Simulation summary

Calculations on Ca2Y2Hf4N7 (P3m1) with r²SCAN yield a formation energy of -1.73 eV atom⁻¹. With r²SCAN, we obtain for Hf2Ti3N4 (P-3m1) a ρ of 8.96 g/cm3, a formation energy ΔEcp relative to the most competing phases of 65 meV atom⁻¹, an atomisation energy per atom of 6.84 eV atom⁻¹ and a density of states at the Fermi energy of 0.37 per eV per atom. Calculations on GaSnTaO6 (Pbcn) with HSE yield a formation energy of -2.23 eV atom⁻¹. With r²SCAN, we obtain for Mg3Zn16AlO(OH)20F19 (P1) an energy gain upon hole self-trapping of 1.45 eV and a single-particle level of the hole polaron measured from the VBM of 3.00 eV. With r²SCAN, we obtain for the (0 1 1) SnGeO4 surface (P21/c) a surface energy γ of 1.13 J m-2. Calculations on PrC12Br2 (C2/m) with r²SCAN+rVV10 (remark: with most of the surface rearranged) yield a weighted surface energy γ̄ (Wulff shape) of 0.36 J m-2, a percentage of total facet area from the dominant form in the equilibrium morphology of 84 %, an equilibrium crystal shape (ECS) flatness of 14.84, an equilibrium crystal shape (ECS) elongation of 1.13 and a sphericity Ψ of the equilibrium particle shape of 0.34. With r²SCAN, we obtain for NiPt4Te4 (P2/m) a shear modulus μ of 35 GPa and an E-modulus of 95 GPa. Calculations on HfPd2Ag2 (Cmcm) with GGA-PBEsol yield a magnetic moment per atom of 0.00 μB per atom.